HSE06 hybrid DFT run on Be2Pb5S5Se2 in Cm finished: calculated energy gap = 1.2 eV
SCAN run on Ag3P11 in Cm, (001) biaxial strain, ε = -4.5% finished: effective mass of electrons = 0.45 m0
r2SCAN meta-GGA run on vacancy-ordered double perovskite Br6Cs2Te finished: direction-averaged hole mass mh (harmonic mean) = 1.718 m0
rVV10 run on ClGeH3 in Cmc2_1, in the SiH3Cl lattice (remark: doubtful) finished: direction-averaged hole mass mh (harmonic mean) = 1.228 m0